First-principles data

Formula; Symmetry; Theory; Remark; Volume [Å³/atom]
Co6GdLaB4; P6/mmm, No. 191; DFT-r2SCAN; doubtful; 11.1